First-principles data

compound	symmetry	theory	computed band gap [eV]
trigonal Hf2VSSe5	No. 156	DFT (PBEsol)	0.00
cubic Sr2Pb	No. 225	PBE0	1.32